{"formula": "2H-MoSe2", "case": "Sn_Mo", "xc": "DD-RSH-CAM", "remark": "a charge may not be stable", "highest stable defect charge state [e]": 1}
{"formula": "HfO2:Mg (9.38 cat%) in the monoclinic P21/c phase with compensating V_O on 4.69% of sites", "case": "fully relaxed, single Hf29Mg3O61 SQS", "xc": "HSE06 on r2SCAN+rVV10 geometries", "remark": "not checked against measurements", "energy above the polar orthorhombic phase (Pca2_1) [meV per formula unit]": -62.1}